{"formula": "TiCo2Si", "sg": "Fm-3m", "xc": "vdW-DF2", "net magnetic moment [μB per atom]": 0.5, "experiment": "saturation moment per atom 0.49 μB (L2_1)"}
{"formula": "TmPt2", "sg": "Fd-3m", "xc": "RPBE", "remark": "4f moments left out", "net magnetic moment [μB per atom]": 0.0}
{"formula": "rock salt EuO", "xc": "PBEsol", "net magnetic moment [μB per atom]": 3.5, "experiment": "saturation moment per atom 3.45 μB"}
{"formula": "Cr2O3", "sg": "R-3c", "xc": "HSE06+D3", "remark": "in its own antiferromagnetic order", "net magnetic moment [μB per atom]": 0.0}
{"formula": "HoRh", "sg": "Pm-3m", "xc": "revTPSS", "remark": "4f moments left out", "net magnetic moment [μB per atom]": 0.0}
{"formula": "C14 ScMn2", "sg": "P63/mmc", "xc": "rev-vdW-DF2", "remark": "in its own antiferromagnetic order", "net magnetic moment [μB per atom]": 0.0}
{"formula": "rutile NiF2", "xc": "RPBE", "remark": "in its own antiferromagnetic order", "net magnetic moment [μB per atom]": 0.0}
{"formula": "half-Heusler CoTiSb", "xc": "HSE06", "net magnetic moment [μB per atom]": 0.0}
{"formula": "spinel Ni3S4", "xc": "optB86b-vdW", "net magnetic moment [μB per atom]": 0.0}
{"formula": "AlB2-type MnB2", "xc": "MS2", "remark": "in its own antiferromagnetic order", "net magnetic moment [μB per atom]": 0.0, "experiment": "saturation moment per atom 0.0833 μB (AlB2 type, bulk magnetic measurements)"}
{"formula": "zircon-type CrYO4", "xc": "r²SCAN+rVV10", "net magnetic moment [μB per atom]": 0.2}
{"formula": "Heusler GaMnRu2", "sg": "Fm-3m", "xc": "SCAN", "remark": "in its own antiferromagnetic order", "net magnetic moment [μB per atom]": 0.0}